compound, system, functional, remark, core-level Si 2p binding-energy shift (relative to the mean line inside the Si without the defect) [eV]
SiO₂/Si(110) stack, "Si atom (bonded to 1 H at 1.48 Å, 1 O at 1.76 Å and 2 Si at 2.33 to 2.34 Å; bonded to the added H; 0.9 Å into the Si from the interface) at interstitial H (charge +1; 0.1 Å into the amorphous SiO2 from the interface) in a stack", HSE06 ΔSCF, atoms' shifts narrowly missed their lab check; one small model of the interface; atoms move off their sites; the frozen core made Si's shifts 12% too large in test molecules, 1.80